Task: estimate the r2SCAN meta-GGA result for V<sub>3</sub>W<sub>13</sub>SnSb (space group I4mm, #107).
Answer: average surface energy γ<sub>avg</sub> of the Wulff particle 0.66 J/m2, largest {hkl} Wulff area fraction 84 %, flatness of the equilibrium crystal habit 9.66, particle elongation (Gibbs–Wulff construction) 1 and sphericity Ψ of the equilibrium particle shape 0.45

Q: What does r2SCAN meta-GGA give for Si<sub>4</sub>O<sub>7</sub>Te (space group P-62c, #190) (remark: with most of the surface rearranged)?
A: The average surface energy γ<sub>avg</sub> of the Wulff particle is 0.82 J/m2, the flatness of the equilibrium crystal habit is 1, the particle elongation (Gibbs–Wulff construction) is 1.7 and the E<sub>form</sub> (5 nm NP) is -2.451 eV atom⁻¹.